Simulation summary

tetragonal C$_{3}$GeSi$_{4}$ in #115, V$_\text{Si}$ (q = 0) (next to 4 C), 32-atom simulation cell, with respect to the elemental phases by r2SCAN+SOC (remark: doubtful: it includes the strain energy of another functional's geometry) => ΔE$_{f}$ 3.9 eV
1T-HfSe2 in P-3m1, sheet, 1 layer by PBE => CBM depth below vacuum 5.0 eV
TaMoC2 in P-6m2, (11-20) surface, 7.4 Å film by r2SCAN => average nearest-neighbor distance 2.110 Å, film thickness t from the outermost nuclear positions 5.802 Å, minimum interatomic distance 1.998 Å
orthorhombic MnO$_{4}$V in #65, Ti$_\text{V}$, 25% Ti-doped by r2SCAN (remark: doubtful) => density of states N(E) averaged over approximately E$_{F}$ ± 0.4 eV 0.196 states/eV per atom, spin polarization near E$_{F}$ 85.79 %
monoclinic NbO$_{4}$W in #8, isolated sheet, layer count 1 by PBE+D3(BJ) => ΔH$_{f}$ -2.0 eV per atom
MgGe2O5 in Pc, N substituting for O (site 2 of 10), 1 in 20 by PBE+D3 => calculated widest gap in the density of states around E$_{F}$ 0.883 eV, calculated energy separation between the highest filled and lowest empty states 0.883 eV
rhombohedral C$_{2}$TaTi in #166, Zr$_\text{Ta}$, 1/8 substitution by PBE => density of states N(E) averaged over approximately E$_{F}$ ± 0.4 eV 0.273 states/eV per atom
rhombohedral ordered Si$_{0.5}$Ge$_{0.25}$Sn$_{0.25}$ in #160, Ga$_\text{Sn}$, 1/7 substitution by PBEsol (remark: doubtful) => substitution energy -0.2 eV